Simulation summary

- Fe3NiP4O16 (space group Pm): PBE+U computed k-mesh bandgap (can be wider than the actual bandgap, values under 0.1 eV given as 0) 0.00 eV
- spinel MgFe2O4: DFT-r2SCAN computed k-mesh bandgap (can be wider than the actual bandgap, values under 0.1 eV given as 0) 1.01 eV
- Tm4CrGa6Sn6 (space group Im-3m): DFT-PBE (remark: 4f levels left out) computed k-mesh bandgap (can be wider than the actual bandgap, values under 0.1 eV given as 0) 0.00 eV
- Cs2MnHgF6 (space group I4/mmm): PBE+U computed k-mesh bandgap (can be wider than the actual bandgap, values under 0.1 eV given as 0) 1.06 eV
- AgMnVF6 (space group C2): PBE+U computed k-mesh bandgap (can be wider than the actual bandgap, values under 0.1 eV given as 0) 2.11 eV
- EuV6Ge6 (space group P6/mmm): PBE+U computed k-mesh bandgap (can be wider than the actual bandgap, values under 0.1 eV given as 0) 0.00 eV
- Ca2Mn2Bi6O13 (space group Pm): PBE+U computed k-mesh bandgap (can be wider than the actual bandgap, values under 0.1 eV given as 0) 1.69 eV
- Ba2CaMn3O9 (space group Cmm2): PBE+U computed k-mesh bandgap (can be wider than the actual bandgap, values under 0.1 eV given as 0) 0.00 eV
- KCrMnO4 (space group Pnma): PBE+U computed k-mesh bandgap (can be wider than the actual bandgap, values under 0.1 eV given as 0) 0.00 eV
- Cd2FeNiO5 (space group Ima2): DFT-r2SCAN computed k-mesh bandgap (can be wider than the actual bandgap, values under 0.1 eV given as 0) 0.00 eV
- Eu2FeAl8 (space group P4/mmm): PBE+U computed k-mesh bandgap (can be wider than the actual bandgap, values under 0.1 eV given as 0) 0.00 eV
- SrV2P2O10 (space group Fdd2): PBE+U computed k-mesh bandgap (can be wider than the actual bandgap, values under 0.1 eV given as 0) 1.80 eV